With DFT (PBEsol), we obtain for a neutral O vacancy (site 3 of 4) in La2ReO5 in #85 (cell size N_atoms = 32) a total magnetization of the cell of 0.002 μB and a highest spin moment of any atom of 0.002 μB.

Calculations on the neutral vacancy in rhombohedral arsenic (32-atom supercell, referenced to the pure elements) with DFT-LDA yield a defect formation energy of 1.61 eV.

Calculations on a neutral Nb vacancy in HfNbN2 in #156 (36-atom supercell, referenced to the pure elements) with DFT (PBE) (remark: doubtful: it includes the strain energy of another functional's geometry) yield a defect formation energy of 2.61 eV.

Calculations on a neutral N vacancy in TaRuN in #129 (24-atom supercell, referenced to the pure elements) with DFT (PBE) yield a defect formation energy of 1.37 eV.

Calculations on the (11-20) facet of ordered Hf0.5Zr0.5N in #187 (slab thickness = 6.3 Å) with DFT (PBEsol) (remark: doubtful: it includes the strain energy of another functional's geometry) yield a surface energy of 2.75 J/m^2.

With PET-OMAD-S (machine-learned potential), we obtain for PbSnSe2 in #166 a volume of 27.4 Å3/atom.

With DFT (PBEsol), we obtain for an ultrathin sheet of Zr3TeS5 an electron affinity of 5.19 eV.

With DFT (r2SCAN), we obtain for a K atom occupying a Sr lattice site (next to 6 Te) in ordered SrTe0.75S0.25 in #221 (1 of 16 replaced) a calculated widest gap in the density of states around EF of 2.387 eV and a calculated ε(lowest unoccupied) − ε(highest occupied) of 0.000 eV.

With MACE-MPA-0 (machine-learned potential), we obtain for CdGe3S4 in R3m a volume of 22.3 Å3/atom.

With DFT (PBE), we obtain for the (110) surface of EuSrO2 in P4/mmm (10.3 Å film) a net magnetic moment μ of 1.74 Bohr magnetons per atom.

Calculations on an In atom occupying a Zn lattice site (site 2 of 3) in ordered Mg0.5Zn0.5O in #8 (1 of 9 replaced) with DFT (PBEsol) yield an a-axis lattice constant of 10.79 Å, a b of 3.263 Å, a unit cell dimension c of 9.147 Å, an average distance from the dopant site to its 4 nearest neighbors of 2.106 Å and a relative change in mean atomic volume of 2.434 %.

Calculations on the (010) surface of Ni3Al2Sb2 in Cm (7.9 Å film) with DFT (r2SCAN) yield a density of states N(E) averaged over approximately EF ± 0.2 eV of 0.427 states/eV per atom.

With MACE-MPA-0 (machine-learned potential), we obtain for ordered InTe0.5Se0.5 in #31 a B0 of 19 GPa.

Calculations on the (1 0 0) facet of ordered GaP0.4As0.4Sb0.2 in #44 (slab thickness = 8.0 Å) with DFT (PBEsol) yield an ionization energy of 4.68 eV.

Calculations on a neutral K vacancy (site 2 of 2) in K3Ca2SbO6 in #70 (cell size N_atoms = 24) with DFT (PBEsol) yield an average nearest-neighbor outward relaxation at the defect site of 0.051 Å and a largest host-atom relaxation distance of 0.194 Å.

Calculations on the (11-20) surface of GaAlN2 in R3m (9.4 Å film) with PET-MAD-S 1.6 (machine-learned potential) yield a surface energy of 2.24 J/m^2.

With DFT-LDA, we obtain for MoGaAs in Fmm2 (under +0.8% of biaxial strain in the (110) plane) a density of states N(E) averaged over approximately EF ± 0.4 eV of 0.286 states/eV per atom.

With DFT (PBEsol), we obtain for the (11-20) surface of w-BN in P63mc (6.4 Å film) a surface energy of 2.59 J/m^2.

With DFT (PBEsol), we obtain for neutral In on the Cd site in defect chalcopyrite cadmium indium selenide (cell size N_atoms = 35) a calculated widest gap in the density of states around EF of 0.763 eV and a calculated ε(lowest unoccupied) − ε(highest occupied) of 0.000 eV. Measurements on undoped CdIn2Se4 (β, I-4) find a band gap of 1.3 eV (indirect, absorption edge).

Calculations on CsRbCu2Hf2N4 in I-42m with DFT (PBE) yield a calculated band gap of 0.25 eV.

Calculations on the (100) surface of YSc2InN4 in I-4m2 (11.6 Å film) with hybrid DFT (HSE06) yield an electron affinity of 2.28 eV.

Calculations on the (11-20) facet of aluminium monoxycarbide in #160 (slab thickness = 6.5 Å) with DFT (PBE) yield an electron affinity of 4.59 eV.

Calculations on Mg4Zn2S3Te3 in #8 with DFT (r2SCAN) yield an E_form of -1.09 eV/atom.

With DFT (r2SCAN), we obtain for an ultrathin sheet of titanium(III) bromide in #148 (2-layer stack) a density of states N(E) averaged over approximately EF ± 0.2 eV of 0.738 states/eV per atom, a DOS spin polarization near EF of 100 % and a highest spin moment of any atom of 0.922 μB.

Calculations on TaWS4 in #187 with r2SCAN+D3(BJ) yield an E_form of -1.10 eV/atom.

With DFT (PBEsol), we obtain for the (0 0 1) facet of titanium(IV) oxide(B) in #12 (slab thickness = 12.7 Å) (remark: doubtful: it includes the strain energy of another functional's geometry) a surface energy of 0.62 J/m^2. Experiment gives TiO2 (rutile, P42/mnm) a mean surface energy of 2.2 J/m² (anhydrous surface).

With HSE06@PBE, we obtain for the (11-20) surface of MgZn3O4 in P3m1 (6.6 Å film) an ionization energy of 7.43 eV.

Calculations on the (001) surface of beta-MnO2 in P42/mnm (7.1 Å film) with DFT (PBEsol) (remark: not the ground state) yield a surface energy of 2.00 J/m^2.

With DFT (PBE), we obtain for the (0 0 1) facet of CoAl6 in #12 (slab thickness = 12.7 Å) a WF of 4.03 eV.

With DFT (PBE), we obtain for SnHfN2 in #46 a calculated band gap of 1.47 eV.

Calculations on NbW2Mo2C5 in #156 with DFT (PBEsol) yield a density of states N(E) averaged over approximately EF ± 0.4 eV of 0.312 states/eV per atom.

With DFT (PBEsol), we obtain for a neutral Ru vacancy in orthorhombic ruthenium diboride (supercell of 24 atoms, under boron-rich conditions) a defect formation energy of 3.37 eV.